r²SCAN run on tetragonal Zn2Au4La (space group I4/mmm) finished: reflectance (450 nm) = 57 %, reflectance (550 nm) = 57 %, reflectance (633 nm) = 61 %, reflectance (650 nm) = 62 %
r²SCAN+rVV10 run on orthorhombic Bi2SeS2 (space group Immm) finished: field gradient Vzz (S) = 4.56 ×10²¹ V/m², field gradient's asymmetry (S) = 0.32, quadrupole coupling size (S) = 7.64 MHz, highest NQR line (S) = 3.89 MHz